Simulation summary

According to HSE06 on r²SCAN geometries, substitutional As on the Ga site at the Ga core of the undissociated 60° dislocation in GaP in F-43m, #216 (Burgers vector 1/2⟨110⟩, line along ⟨110⟩, glide plane (111), core structure: glide set, with a 5/7 ring and a single period, one defect per 15.4 Å of line) (remark: the same calculation in r2SCAN missed its lab check in Si) has a segregation energy from the bulk (charge state +1) to the dislocation core (charge state 0), Fermi level at mid-gap, sign chosen so that positive means attraction of 2.95 eV and a defect–dislocation interaction energy at defect charge q = 0, with attraction counted as positive of 3.02 eV. According to DD-r²SCAN, a silicon-for-hafnium substitution paired with a tungsten-for-hafnium substitution in baddeleyite-type HfO2 (net spin 1 μB at charge -1 and 2 μB at charge -2, in a metastable form at charge -2) (remark: may be a broken-symmetry spin state; such values missed their lab check) has a vertical photoionisation energy for electron release from charge state -2 of 2.14 eV. At the r²SCAN+rVV10 level, the added Ni atom (originally bonded to 4 Cl) carrying 1 TMEDA (TMEDA = tetramethylethylenediamine) on NiCl2(10-14) surface with one added formula unit of NiCl2 (1.44 nm² cell) shows a Δz of the Ni atom (positive outward) of 1.09 Å and a number of surface atoms still bonded to the Ni atom of 3. According to TASK on r²SCAN geometries, the β polymorph of Ga2O3 (C2/m) with 6.3×10²⁰ titanium atoms per cm³ in place of 1.67% of its gallium atoms (periodic array of neutral dopants, site beside 6 O, at the undoped r2SCAN lattice, no spin-orbit coupling) (remark: not checked against measurements) has a scattering potential of the dopant for conduction electrons (product of cell volume and r.m.s. matrix element, wave vector change 0.56 Å⁻¹, 0.92 eV from the band edge) of 45 eV Å³. At the HSE06 ΔSCF on r²SCAN+rVV10 geometries level, an N atom (in C6H14N; bonded to 2 C, and to 2 Zn of the surface) of the adsorbed product of the step SiH3* → SiH2* + H* (earlier: SiH3(NiPr2) dissociates at its bond to NiPr2) on clean wz-ZnO(10-10) surface (coverage 0.75 per nm²) (remark: its lab check passed, but had no case like this; the product may have lower forms) shows a N 1s core ionization energy (relative to the vacuum level of the surface with no adsorbate, calibrated using one experimental peak) of 402.58 eV. At the HSE06 level, an O vacancy with added H near the interface of orthorhombic Hf0.5Zr0.5O2(100) on amorphous SiO2 (5.9 Å into the orthorhombic Hf0.5Zr0.5O2 from interface 1) (remark: one site in one model) shows a net spin magnetic moment in charge state 0 of 1 μ_B, a shortest bond length of the H atom, to Hf, charge state 0 of 2.055 Å, an IAO-based partial atomic charge on H at total charge 0 of -0.32 e and a largest atomic Hirshfeld spin population, on Zr, charge state 0 of 0.34 μ_B. According to ωB97M-V/SMD//B3LYP-D4, the aqueous cleavage of the Si-C bond of SiF3-CH=CH2 (a cluster model of a low-k film, as made or after a plasma) by F⁻ (3 further explicit waters, etchant at 1 mol/L, associative path) (remark: this method missed its lab check; no saddle was found, so a constrained structure stands in for it; in ωB97M-V/SMD it lies below a neighboring minimum, so is no barrier from that side) has a first transition-state free energy referenced to the reactants at infinite separation (silicon–fluorine bond formation, 25 °C) of 29.4 kJ/mol. According to r2SCAN, the nitrogen interstitial in ordered Hf0.5Zr0.5O2 in Pc, #7 (net spin 1 μB at charge 0 and 0 μB at charge -1) has a generalised configuration coordinate offset ΔQ between the 0 and -1 charge states of 5.22 amu^½ Å and a largest atom displacement on changing charge state, 0/-1 of 0.66 Å. According to HSE06 ΔSCF on r²SCAN geometries, an O atom (neighbours Zn at 1.89 Å (which has 4 O), Zn at 1.98 Å (4 O), Zn at 2.04 Å (3 O), Zn at 2.14 Å (4 O); 2.98 Å from the defect) at interstitial H (charge -1; as H on metal; nearest metals Zn at 1.6 Å, Zn at 1.8 Å, Ga at 3.2 Å, Ga at 3.4 Å and Zn at 3.5 Å) in amorphous Ga-Zn mixed oxide with a molar Ga-to-Zn ratio of 1:2 (remark: not checked against measurements; a learned potential made the glass; usually not the lowest form at this charge; includes a lasting rearrangement of the glass; without the cell's charged background, about 0.2 eV higher per unit of positive charge) has a core-electron binding energy shift ΔCEBE of O 1s from the O mean in the defect-free film of -0.35 eV. According to RPBE//r²SCAN+rVV10, the etch step (*Ge)(*GeH)GeF2 + H2O(g) → (*GeH)GeF2(OH) + *GeH (H2O breaking the Ge-Ge back bond; once the site has reacted with 1 HF) on Ge(110):H (1 H per top Ge) (1.36 nm² cell) (remark: not checked against measurements) has an E_ads = E(surface + reactant) − E(surface) − E(reactant) of 0.06 eV and a reaction energy ΔEr (product relative to isolated reactants) of -0.21 eV. According to ωB97X-D3(BJ), the reactant complex of the gas-phase protolysis Al(CH3)2Cl + H2O2 → Al(CH3)(OOH)Cl + CH4 (singlet) has a H–C separation for the bond created by the reaction of 2.97 Å and a MBO of the H–C bond that forms in the reaction of 0.00. According to r²SCAN ΔSCF on r²SCAN+rVV10 geometries, a Ti atom (in C6H18N3Ti; bonded to 3 N, and to P of the surface) of the adsorbed product of the step Ti(NMe2)4 → Ti(NMe2)3* + NMe2* on pristine InP(110) (coverage 0.68 per nm²) (remark: its lab check passed, but had no case like this; its calibration, in a metal, may not carry over; the product may have lower forms; less sure, as electrons probably drifted into a level that the hole pulls down; less sure for a transition metal in a compound) has a Ti 2p3/2 core ionization energy (relative to the vacuum level of the surface with no adsorbate, calibrated using one experimental peak) of 460.80 eV.